DFT results

Formula; Symmetry; Theory; Calculated band gap [eV]
SnMgO2; No. 40; HISS; 3.37